r2SCAN+rVV10 with HSE06 band edges predicts that the Ru(0001)–ZnF₂(100) interface has an electron barrier of 2.17 eV. r2SCAN with HSE06 band edges gives LaPd5 on α-Ga2O3(0001) (remark: this method failed its lab check) an electron barrier of 1.26 eV and a hole barrier of 3.36 eV.